Calculated properties

DFT-r2SCAN gives the nearest metal to an H on metal at an O vacancy holding one H (charge +1) in amorphous 1:3:6 indium-gallium-zinc oxide (remark: such values missed their lab check; a learned potential made the glass; some sites include a lasting rearrangement of the glass) a ⁶⁷Zn nuclear quadrupole coupling constant C_Q (mean absolute value, 9 sites with Zn in that position) of 24.7 MHz, a ⁶⁷Zn NMR quadrupolar coupling magnitude abs(C_Q), lowest of 9 Zn sites of 13.2 MHz, a maximum absolute nuclear quadrupole coupling constant C_Q of zinc-67 among 9 sites where that atom is zinc of 58.2 MHz, a spread (1 s.d.) in the absolute value of the nuclear quadrupole coupling constant C_Q of ⁶⁷Zn among 9 sites where the atom is zinc of 13.9 MHz, an average absolute value of e²qQ/h (C_Q) for ⁷¹Ga at 13 such sites occupied by gallium of 16.2 MHz and a lower end of the range of unsigned ⁷¹Ga quadrupole couplings C_Q at 13 such gallium sites of 7.7 MHz.